formula & case & functional & remark & result \\
\hline
dissociative electron attachment to gas-phase ZnO yielding O⁻ and Zn & - & r²SCAN-D4//ωB97X-D3(BJ) & not checked against measurements; the neutral has a lower form & reaction threshold energy from thermochemistry at 0 K -0.03 eV \\
gas-phase formation of SiH3SiHCl2 and SiH4 from SiH2Cl2 and Si2H6 by silylation & - & ωB97M-V//ωB97X-D3(BJ) & not checked against measurements & ΔrH(298 K) 0.1 kJ mol⁻¹; ΔG_rxn (100 °C, 1 bar) 1.6 kJ mol⁻¹; ΔG_rxn (200 °C, 1 bar) 2.3 kJ mol⁻¹; ΔG_rxn (300 °C, 1 bar) 3.0 kJ mol⁻¹; ΔG_rxn (400 °C, 1 bar) 3.9 kJ mol⁻¹ \\
3L MoS2 (AbA/BcB/AbA) & stacking notation starts at the bottom, capitals mark anions & DFT-LDA & not checked against measurements; the LDA lacks long-range dispersion & interlayer E_bind (per interface) 12.70 meV/Å² \\
free-standing HfO2 slab (parent phase: antipolar orthorhombic Pbca, orientation: (211), cation layers: 4) & pristine surface, indexed using lattice parameters 10.0, 5.2 and 5.0 Å & PBEsol on r²SCAN+rVV10 geometries & not checked against measurements & E_surf (mean of both faces) 1.30 J m-2; total energy relative to the bulk m-phase (P21/c) 495.4 meV per cation; bulk energy of the parent phase with respect to monoclinic P21/c bulk 42.3 meV per cation; magnitude of the vacuum-level step across the film 0.00 eV \\